When triclinic Ag₂HgGeTeS₃ (space group P1, triclinic) is calculated with a search for surface states (r2SCAN+rVV10) (remark: may differ on a face or cut of like energy; a learned potential puts a cut that couldn't be used 0.12 J/m² lower), the calculated part of the energy gap Eg taken up by surface states is 0.29 eV, the calculated extension of filled surface states into the gap from the valence band edge is 0.29 eV and the calculated extent of unoccupied surface states into the band gap is 0.00 eV.